Simulation summary

| Crystal | Space group | System | Theory | Remark | Result |
|---|---|---|---|---|---|
| mullite-type Al2Bi2Ga2O9 | - | - | HSEsol | - | calculated band gap 4.0 eV |
| copper tantalum oxide Cu3Ta7O19 | P63/m | - | r²SCANh | without LO-TO splitting | highest zone-center phonon 1016 cm-1 |
| Sr4Dy2NiAl2O11 | Immm | - | r2SCAN meta-GGA | - | volume 12 Å³/atom |
| Sb2Se2Te | R-3m | - | r²SCAN+rVV10 | - | bulk modulus 34 GPa |
| lithium nickel titanium oxide Li2Ni5TiO8 | Immm | - | r2SCAN meta-GGA | the magnetic order is undecided | magnetic moment 0.1 μB/atom |
| aluminum niobium oxide Al3NbO6 | P63/mmc | - | r²SCAN+rVV10 with independent particles and HSE06's gap, where absorption reaches 1 per μm | by direct transitions alone, 0.34 eV above the indirect gap | photon energy at which absorption reaches 1 per μm 2.80 eV |
| Ag2AlBO4 | I-4 | - | Boltzmann equation in r²SCAN | - | share of the lattice thermal conductivity that is tunnelling between modes at 300 K by the Boltzmann equation in r2SCAN 11.89 %; ratio of the best direction's lattice thermal conductivity to the worst's at 300 K by the Boltzmann equation in r2SCAN 1.19; lattice thermal conductivity in its worst direction at 300 K by the Boltzmann equation in r2SCAN 2.63 W/(m K); mean width of the phonons, as a share of their frequency, at 300 K by the Boltzmann equation in r2SCAN 3.44 %; mean lattice thermal conductivity at 300 K by the Boltzmann equation in r2SCAN 2.96 W/(m K) |
| wurtzite GaSb | P63mc | - | r²SCAN+rVV10 | - | magnetic moment 0.0 μB/atom |
| thulium sulfide Tm5S7 | C2/m | (10-1) slab | r²SCAN+rVV10 | - | work function 3.7 eV |
| strontium vanadium oxide SrVO3 | C2221 | - | r2SCAN meta-GGA | - | bulk modulus 143 GPa |
| BaO7Si2Ti | P4bm | (201) slab | r2SCAN meta-GGA | perhaps lowered by a distortion | surface energy 1.2 J/m2 |
| N6P3Y | Fdd2 | temperature: 300 | Boltzmann equation in r²SCAN | - | mean lattice thermal conductivity in r2SCAN at 300 K 10.0 W/(m K); lattice thermal conductivity in its worst direction at 300 K by the Boltzmann equation in r2SCAN 8.74 W/(m K); ratio of the best direction's lattice thermal conductivity to the worst's at 300 K by the Boltzmann equation in r2SCAN 1.30; mean width of the phonons, as a share of their frequency, at 300 K by the Boltzmann equation in r2SCAN 1.10 %; share of the lattice thermal conductivity that is tunnelling between modes at 300 K by the Boltzmann equation in r2SCAN 6.00 % |
| LiS4SiSm3Te3 | P63 | - | r2SCAN meta-GGA | - | shear modulus 30 GPa; Young's modulus 77 GPa |
| BeCl2 | P-4m2 | - | r²SCAN+rVV10 | - | calculated band gap 5.8 eV |
| CaB2C14 | Fmm2 | - | r2SCAN meta-GGA | - | mean linear thermal expansion at 300 K in the full quasi-harmonic approximation by r2SCAN 3.1 10⁻⁶/K; share of the positive part of the expansion at 300 K that modes with a negative Grüneisen parameter cancel, by r2SCAN 30 % |
| aluminum iridium oxide Al4Ir2O9 | P-3c1 | - | HSE06 hybrid DFT | - | magnetic moment 0.0 μB/atom |
| yttrium gold oxide YAuO2 | R-3m | (01-12) slab | r2SCAN meta-GGA | - | surface energy 0.8 J/m2 |
| silver indium rhodium oxide Ag2InRhO4 | P-31m | - | HSE06 hybrid DFT | - | calculated least direct gap 2.30 eV; density 7.56 g/cm³ |
| InPSe2Zn2 | P3m1 | - | r²SCAN+rVV10, from the elastic constants | - | longitudinal sound speed of a polycrystal 4.59 km/s; shear sound speed of a polycrystal 2.43 km/s; Debye temperature from the elastic constants 279 K |
| neptunium oxide Np3O8 | Pm | - | r2SCAN meta-GGA | - | largest atomic moment 1.85 μB; magnetisation 0.00 T; lead of parallel spins over the best other order -17 meV per magnetic atom |
| vanadium gallium carbide V3GaC2 | P63/mmc | - | r2SCAN meta-GGA | - | magnetic moment 0.0 μB/atom |
| BPON2 | Cc | - | r2SCAN meta-GGA | - | bulk modulus 158 GPa |
| wurtzite-derived BeN2Si | - | - | a fit to the RPA's screening (on r²SCAN's bands) | - | inverse range of the screening 1.49 Å⁻¹ |
| cesium potassium nickel oxide Cs4KNiO4 | Pbca | - | r²SCAN+U | - | density 4.49 g/cm³; energy above competing phases 17 meV/atom |